First-principles data

When V_Si near the interface of SiO2 on the polar faces of 4H-SiC, model 4 (6.4 Å into the 4H-SiC from interface 2, the C face, (000-1), of 4H-SiC against SiO2, at a site bonded to 4 C) is calculated with HISS (remark: one site in one model; the same calculation in HSE06 missed its lab check), the E(-1/-2) − EV in terms of the 4H-SiC valence band edge is 2.87 eV and the E(-2/-3) − EV in terms of the 4H-SiC valence band edge is 3.25 eV.